First-principles data

Formula, Symmetry, Case, Theory, Remark, Result, experimental value
Li4BaN2, No. 141, -, PBEsol, -, bulk modulus 53 GPa, -
LaIr2Zn2B, P4/mmm, -, MACE-MPA-0 (machine-learned potential), -, bulk modulus 143 GPa, -
Sc7GaN8, No. 65, -, PBEsol, without LO-TO splitting, highest zone-center phonon 647 cm-1, -
CdH4O2BrCl, Cm, on the lattice of MgH4O2BrCl, SOGGA11-X, -, theoretical smallest direct gap 6.211 eV, -
Ca2N2H, No. 15, -, r2SCAN+D4, -, density of states within about 0.2 eV of the Fermi level 0.300 states/eV per atom, -
MnV4W, F-43m, -, r2SCAN, -, theoretical band gap 0.00 eV, -
ZrSe2, No. 166, at the lattice parameters of ZrS2, HSE06+D3(BJ), -, density of states within about 0.2 eV of the Fermi level 0.056 states/eV per atom, -
CaPbMo2O8, No. 82, -, HSE06, doubtful: it includes the strain energy of another functional's geometry, energy of mixing from PbMoO4 and CaMoO4 in the I41/a structure 10.41 meV/atom, -
L10 NbIr, -, -, HSE06, -, theoretical band gap 0.00 eV, "NbIr (phase not stated): band gap = 0 eV (a metal, no gap)"
TiSTe, No. 12, -, vdW-DF2, -, volume 27.3 Å³/atom, -
MgZr3N, No. 221, -, SevenNet-0 (machine-learned potential), -, shear modulus (Hill average) 61.90 GPa; Young's modulus (Hill average) 162.4 GPa; elastic constant C11 287.3 GPa; elastic constant C12 72.07 GPa; elastic constant C44 42.00 GPa; Poisson's ratio (Hill average) 0.312, -
Y2CuZnAs2O2, No. 115, "(110)-plane biaxial strain: +2.4%, cell clamped out of plane", PBEsol, -, lowest optical phonon at the zone centre (negative if imaginary) 43.83 cm⁻¹, -
Zr2NiGe, No. 11, -, HSEsol, -, volume 17.4 Å³/atom, -
Mg3CuAl3Si2, No. 189, -, TM, -, volume 16.5 Å³/atom, -
Cd2Hg3Te5, No. 119, -, r2SCAN, -, volume 35.4 Å³/atom, -
La2Co2SnSi, No. 99, -, r2SCAN, without LO-TO splitting, highest zone-center phonon 281 cm-1, -